Calculations on the orthorhombic ordered Sn0.25Ge0.75(001) surface in Cmcm (8.3 Å film, hydrogen-capped) with r2SCAN meta-GGA yield a computed bandgap of 1.08 eV. With HSE06 hybrid DFT, we obtain for the orthorhombic Pd8CuGe2(001) surface in Immm (5.7 Å film) a computed bandgap of 0.00 eV. Calculations on the orthorhombic FeCoNi(001) surface in Pnma (11.2 Å film) with HSE06 hybrid DFT yield a computed bandgap of 0.00 eV. With HSE06 hybrid DFT, we obtain for MnFeAl4 in P4/mmm a computed bandgap of 0.00 eV. Calculations on hexagonal ordered YHf0.5Zr0.5Zn6 in P-6m2 with DFT-LDA yield a computed bandgap of 0.00 eV. Calculations on the (110) surface of MnAu2Sn6 in Immm (11.1 Å film) with PBEsol+DMFT yield a computed bandgap of 0.00 eV. With HSE12, we obtain for HgZn2Te3 in I-4m2 a computed bandgap of 1.52 eV. With DFT (PBEsol), we obtain for the tetragonal CeOBiS2(101) surface in P4/nmm (7.8 Å film) a computed bandgap of 0.00 eV. Calculations on the tetragonal Ba2CoN2(001) surface in I4/mmm (6.3 Å film) with HSE06 hybrid DFT (remark: doubtful) yield a computed bandgap of 0.68 eV. With HSE06 hybrid DFT, we obtain for the tetragonal BaLa3(110) surface in P4/mmm (13.1 Å film) a computed bandgap of 0.00 eV. With HSE06 hybrid DFT, we obtain for the hexagonal Nb6FeAs2(10-10) surface in P-62m (6.1 Å film) a computed bandgap of 0.00 eV. Calculations on monoclinic MgLaCuAsP in Cm with mBJ yield a computed bandgap of 0.88 eV. With TPSSh, we obtain for cubic CsKLiAlH6 in F-43m a computed bandgap of 3.35 eV. With DFT (PBEsol), we obtain for the orthorhombic ordered Cd0.8Hg0.2S0.8Te0.2(100) surface in Imm2 (8.5 Å film) a computed bandgap of 0.90 eV. With HSE06 hybrid DFT, we obtain for the (10-10) surface of PdPtSb2 in P-3m1 (3.6 Å film) a computed bandgap of 0.00 eV. With DFT-LDA, we obtain for the tetragonal TiNi2Al5(100) surface in I4/mmm (5.9 Å film) a computed bandgap of 0.00 eV.